Simulation summary

monoclinic hafnium dioxide, Nb–Al defect pair (NbHf–AlHf), charge 0, atom: Al with 6 O at 1.85 to 2.07 Å, part of the defect by PBEsol ΔSCF on r2SCAN geometries (remark: such values missed their lab check, which had only other elements) -> Al 2p binding energy minus that of aluminum substituting for hafnium in charge state -1 0.13 eV
decomposition of gaseous ZrF<sub>4</sub>(PH<sub>3</sub>)⁻ (loosely associated fragments) into neutral ZrF<sub>3</sub>(PH<sub>3</sub>) and the F⁻ anion by ωB97M-V//ωB97X-D3(BJ) (remark: not checked against measurements) -> dissociation energy at 0 K 3.73 eV
metallic rhodium (Rh) (Fm-3m), free-standing (110) nanofilm (thickness 1.21 nm), 9 atomic planes, ordered array of 9.8 F adatoms per nm² on the upper surface by PBEsol on rescaled r2SCAN geometries (remark: functionals differ widely on its moments) -> N(E<sub>F</sub>) per atom of the conductor 1.57 states/(eV atom)
first transition state in the aqueous cleavage of the Ge-O bond of GeH3-OH by OH⁻, 3 further explicit waters, etchant at 1 mol/L, associative path; at this point: Ge-O forms and H transfer by B3LYP-D4/C-PCM -> Ge–O distance to the leaving group 1.881 angstrom, imag. freq. (abs. value) 678 cm⁻¹, Ge-O distance (forming bond) 2.511 angstrom, attack angle relative to the bond to the leaving group 178 deg
the aqueous cleavage of the Mo-O bond of MoO2(OH)-OMoO2OH (a cluster model of MoO3) by acid hydrolysis with H3O⁺, no further explicit waters, etchant at 1 mol/L, hydrolysis by r2SCAN-D4/SMD//B3LYP-D4 (remark: this method missed its lab check; the change with temperature is unreliable; rough, as its top isn't a saddle; the metal has fewer neighbors than in many solids, so may react far more easily than its film; the metal may hold too few waters; with so few waters the barrier may be far off; ωB97M-V's barriers on metals are below measured ones; forms with a further bridge, which can be much lower, were left out) -> log10 of the Eyring rate constant per bond (s⁻¹) at 80 °C and 1 M etchant 4.8, log10 of the Eyring rate constant per bond (s⁻¹) at 160 °C and 1 M etchant 5.0
α-cristobalite SiO2(101) with 4.9 single silanols per nm², reaction O-Al(NMe2)2* + NH3 → O-Al(NH2)(NMe2)* + HNMe2 (co-reactant's ligand exchange; following O-H* + Al(NMe2)3 → O-Al(NMe2)2* + HNMe2; the grafted Al is bonded to one O and one OH of the surface), 1.63 nm² cell by r2SCAN+rVV10 -> ZPE(separated products) − ZPE(separated reactants) 0.11 eV
OsAl (Pm-3m), free-standing 3.03 nm thick (111) film, 35 atomic layers, both faces Al-terminated, 300 K, current along [10-1] by RPBE on rescaled r2SCAN geometries (remark: not checked against measurements) -> ballistic conductance per unit width 34.3 G₀/nm, ballistic conductance normalised to cross-sectional area 0.868 ×10¹⁵ S/m², ballistic conductance per unit area normalised by its bulk value 0.651, σ/σ<sub>bulk</sub> (same constant τ) 0.405
m-ZrO<sub>2</sub> (111) slab in vacuum (P21/c, 6 cation layers), bare, doped with 1 Al for Zr and 1 interstitial H per 49 Å² cell, dopants in the middle layers by LDA on r2SCAN+rVV10 geometries (remark: not checked against measurements) -> E<sub>sol</sub> (from α-Al2O3 and H<sub>2</sub>O, releasing m-ZrO<sub>2</sub>) 1.007 eV per Al, doping-induced change in vacuum-level offset (absolute value) 0.16 eV
Si3Ge (P-4m2) with C on 0.521% of the Si sites (1.9×10²⁰ cm⁻³), ordered alloy, periodic array of neutral dopants, site beside 4 Si, at the undoped r2SCAN lattice, site symmetry -42m, no spin-orbit coupling by r2SCAN (remark: not checked against measurements; another form is close in energy, and other methods may prefer it) -> number of free carriers each dopant contributes to the host bands 0.00
otherwise H-terminated Si(110), band of the symmetric C-H stretch of CH3 bonded to Si (one mode per cell) at the reacting site before the step SiH2CH3* → SiH* + CH4(g) (at two bonded surface atoms (Si-SiH2CH3 and Si-H)), computational cell 1.3 nm² in area by PBEsol (remark: not checked against measurements) -> infrared intensity per cell for polarization perpendicular to the surface 1.5 km/mol
indium zinc oxide (amorphous, 1 In per 2 Zn), O atom (bonded to 3 In; 3.82 Å from the defect) at an O vacancy with one H 4.2 Å away (charge -1; as H on metal; the missing O was bonded to 2 In and 2 Zn; the metals nearest to the vacant site are In at 1.6 Å, Zn at 2.0 Å, Zn at 2.5 Å, In at 3.1 Å and Zn at 3.3 Å) by LAK on r2SCAN geometries (remark: such values missed their lab check; a learned potential made the glass; it may ionize in a larger cell; metals trap two of the electrons, and in HSE06 such forms are almost never as stable as charge +1; the sign means little, as η is near 1) -> ¹⁷O quadrupole coupling C_Q (eQV_zz/h) 3.20 MHz
germanium (Ge), F–vacancy defect pair (F<sub>i</sub>–Va<sub>Ge</sub>), q=-1, S=1, approx. Cs, expt. lattice by r2SCAN on HSE06 geometries (remark: the ground state is unsure; probably depends on the cell's size) -> summed spin population Σρ(F) 0.05 electrons, summed spin population Σρ(Ge) 1.95 electrons
amorphous phase of GeS<sub>2</sub>, reaction S-S + H2O → S-OH + H-S of one molecule with one S-S bond, selected S–S bond, r = 2.06 Å, low TS energy, attacked S bound to 1 S and 1 Ge, leaving S bound to 1 S and 1 Ge at 100° to the bond by PBE0-D3(BJ) on r2SCAN+rVV10 geometries (remark: a learned potential made the glass; the highest of 2 saddles) -> calculated E<sub>g</sub>(Γ) at the transition state 2.70 eV
interstitial H near the amorphous SiO<sub>2</sub>/β-Ga<sub>2</sub>O<sub>3</sub>(-201) interface, amorphous SiO<sub>2</sub> layer, 1.5 Å away from interface 2, bonded to 1 oxygen when the charge is +1 and to 1 gallium when it is -1 by HSE06 (remark: one site in one model; one charge is only metastable; the H stays a proton, with its electrons on the stack's own atoms; this method missed its lab check) -> charge transition level (CTL) +1/0 with the β-Ga<sub>2</sub>O<sub>3</sub> VBM set to zero 4.57 eV, transition level below conduction band of β-Ga2O3 (+1/0) -0.38 eV, trap energy E<sub>T</sub> − E<sub>V</sub> for the +1/0 transition, with respect to the a-SiO<sub>2</sub> valence band 4.97 eV, (+1/0) charge transition level below the CBM of amorphous SiO<sub>2</sub> 2.50 eV
adsorbate-free Ge(001)-(2×1) strained biaxially by −3.0% in the surface plane, neutral Se atom on Ge's site, slab model with a 1.20 nm² lateral cell by RPBE//r2SCAN+rVV10 (remark: r2SCAN+rVV10 missed its lab check; includes a rearrangement of the surface; may include the trapping of the dopant's carrier) -> E<sub>seg</sub>, 9th → 4th layer, under a dimer row (negative if favorable) -0.97 eV
divanadium nitride (V<sub>2</sub>N) (P-31m), Zn impurity, Δμ<sub>i</sub> ≤ 0 and vacancy E<sub>f</sub> ≥ 0 as the only bounds on the rich limits, no limits from other compounds by PBEsol on r2SCAN geometries (remark: the same calculation in r2SCAN missed its lab check; this route is in doubt) -> equilibrium activation energy for diffusion by the V vacancy mechanism, relative to its most stable site (V-rich limit) 5.57 eV, equilibrium activation energy for diffusion by the V vacancy mechanism, relative to its most stable site (N-rich limit) 3.89 eV
initially bare AlN(10-10), after adsorbing 13.0 Cl per nm², 0.93 nm² cell by r2SCAN+rVV10 (remark: a rebuilt layer, which a real surface needn't reach; from a provisional projection) -> ICOHP_avg,before of retained Al–N back bonds for surface Al that ends up bonded to 1 added Cl -6.03 eV, mean ICOHP of the intact Al–N back bonds after modification, for surface Al bonded to 1 added Cl -5.54 eV
dangling bond of C3≡Si• type near the SiO<sub>2</sub>/4H-SiC(1-100) interface, 0.2 Å into the 4H-SiC from interface 1, total charge 0, reaction: Si• + HF → Si-F + H by r2SCAN+rVV10 (remark: one path at one site in one model; the released atom ends up bonded, not free; a higher saddle may be missing; the products have a lower arrangement; not checked against measurements) -> backward barrier 0.85 eV
amorphous In-Ga oxide (In:Ga = 1:5), O atom (neighbours Ga at 1.80 Å (which has 4 O), Ga at 1.84 Å (3 O); 3.26 Å from the defect) at an O vacancy holding one H (charge -1; as H on metal; the missing O was bonded to 1 In and 2 Ga; nearest metals Ga at 1.8 Å, In at 2.1 Å, Ga at 2.1 Å, Ga at 3.4 Å and Ga at 3.6 Å) by HSE06 ΔSCF on r2SCAN geometries (remark: not checked against measurements; a learned potential made the glass; metals trap two of the electrons, and in HSE06 such forms are almost never as stable as charge +1; without the cell's charged background, about 0.2 eV higher per unit of positive charge) -> O 1s core-level shift (CLS) from the mean O binding energy in the pristine film -1.45 eV
zircon-type hafnium orthosilicate, Si–N defect pair (SiHf–NO), charge 0, spin 1/2, about Cs symmetry, nucleus: N with 2 Si at 1.78 to 1.93 Å and 1 Hf at 2.41 Å, part of the defect and with the most spin by HSE06 -> ¹⁴N principal hyperfine coupling constant (smallest in magnitude) -6.70 MHz, nitrogen-14 hyperfine interaction tensor eigenvalue with the middle absolute value -8.44 MHz, ¹⁴N hyperfine A-tensor eigenvalue with the largest absolute value 114 MHz, core-polarization correction to the ¹⁴N Fermi-contact hyperfine coupling -41.2 MHz
gallium(III) nitride (GaN), vacancy–Zn defect pair (VN–ZnGa), charge +1, spin 1/2, about Cs symmetry, nucleus: Ga with 4 N at 1.93 to 1.99 Å, 6.24 Å from the atom with the most spin by DD-PBE0 on HSE06 geometries (remark: this charge is never the stable one) -> ⁶⁹Ga quadrupole coupling constant 12.9 MHz, site spin magnetisation (Voronoi-cell integration) 0.003 electrons
Fe_Zr point defect in suspended monolayer 1T-ZrS<sub>2</sub> by r2SCAN+rVV10 (remark: a lower bound, as the guest's own compounds aren't counted; not checked against measurements) -> formation energy of the neutral defect under Zr-rich conditions, with μ_Fe referenced to bcc Fe 5.37 eV, formation energy of the neutral defect under S-rich conditions, with μ_Fe referenced to bcc Fe 0.18 eV
ZrO<sub>2</sub> with the monoclinic P21/c structure and dual cation substitution by Ba (6.25%) and Ta (12.5%), zero external stress, random alloy modelled by one Zr<sub>26</sub>Ta<sub>4</sub>Ba<sub>2</sub>O<sub>64</sub> SQS by r2SCAN+rVV10 (remark: not checked against measurements) -> energy above the polar orthorhombic phase (Pca2_1) -38.6 meV per formula unit
[TiCl(OH)<sub>2</sub>(H<sub>2</sub>O)<sub>3</sub>](aq), octahedral structure, 2S + 1 = 2 by ωB97M-V/SMD//B3LYP-D4 with no outer waters -> Wiberg bond order of the Ti–Cl bond 0.42, lowest Ti–OH Wiberg bond index 0.70, max Wiberg BO for Ti–hydroxo bonds 0.88, minimum Ti–water Wiberg bond order 0.23, largest Ti–O(water) Wiberg bond index 0.31
hydroxylated α-Al2O3(0001), with 15.3 bridging OH per nm², C atom (in a molecule with no bond to the surface; bonded to 3 C) of intact adsorbed benzaldehyde, coverage 0.73 per nm² by PBEsol ΔSCF on r2SCAN+rVV10 geometries (remark: not checked against measurements; less sure, as electrons probably drifted into a level that the hole pulls down) -> core-level C 1s binding-energy shift (relative to C bonded to 3 C in gaseous benzaldehyde) -1.12 eV
bare h-La<sub>2</sub>O<sub>3</sub>(0001), Si atom (in C3H9Si; bonded to 3 C, and to O of the surface) of reacted SiMe3Cl (split into C3H9Si (on O) and Cl (on La)), at a coverage of 0.83/nm² by r2SCAN on r2SCAN+rVV10 geometries (remark: other products may be lower; a little less sure, as it converged slowly) -> Bader charge on core-ionised Si, counting the hole's positive charge 2.23 e, adsorbate Bader electron gain in the core-hole state (overstates charge transfer) 0.26
zinc-blende boron nitride, antisite N on the B sublattice (NB), total magnetic moment 1 μB for q = -1 and 0 μB for q = -2, metastable configuration at q = -1 by DD-r2SCAN -> (-/2-) charge transition level above the VBM 5.12 eV, (-/2-) charge transition level below the CBM 1.56 eV
reaction Cu(dmap)2* + H* → Cu(dmap)* + Hdmap* on Al/Cu-terminated θ-CuAl2(101), Hdmap: 1-dimethylamino-2-propanol, dmap: 1-dimethylamino-2-propoxide by rev-vdW-DF2 (remark: this method missed its lab check; a bond is so stretched that an adsorbate may be little more than its pieces; the barrier may be far too high, as the path may not begin at the reactant's lowest pose; only an estimate, as no saddle converged) -> ΔE‡ from the separately adsorbed reactants 0.75 eV
Br-modified Al(111) (7.3 Br nm⁻² added to the bare surface), recoil ejection of AlBr2 from the surface, COM kick to AlBr<sub>2</sub> along the outward normal, 2 Al-Br bonds to slab, group's Al at depth 1.27 Å from topmost atom, A<sub>cell</sub> = 0.83 nm², T = 0 K by r2SCAN molecular dynamics (remark: this method missed its lab check on differences between elements' cohesive energies; the threshold for a recoil of one of its atoms alone could be quite different) -> recoil ejection threshold for Al leaving as AlBr<sub>3</sub> 3.35 eV
transition state for acid hydrolysis of the Ti-O bond of Ti(OH)<sub>3</sub>-OTi(OH)<sub>3</sub> (a TiO<sub>2</sub> cluster model) by H<sub>3</sub>O⁺ in water, 1 further explicit water, etchant at 1 mol/L, hydrolysis; at this point: Ti-O breaks by B3LYP-D4/C-PCM -> Ti–O distance to the leaving group 2.884 angstrom, imag. freq. (abs. value) 89 cm⁻¹
gas-phase dissociative ionization e⁻ + SeMe(NHtBu) → Se(NHtBu)⁺ + CH3 + 2 e⁻ by B2GP-PLYP-D3(BJ)//ωB97X-D3(BJ) (remark: not checked against measurements) -> 0 K thermochemical threshold energy 9.83 eV
bare Si<sub>0.5</sub>Ge<sub>0.5</sub>(001)-2×1, band of the symmetric Si-H stretch of SiH2 bonded to two Si (one mode per cell) at the reacting site after the step Si2H6(g) → Si2H5* + H* (at the two atoms of one dimer (bare Si and bare Si)), computational cell 2.5 nm² in area by rev-vdW-DF2 (remark: not checked against measurements; the product may have lower forms) -> infrared intensity per cell for polarization perpendicular to the surface 20 km/mol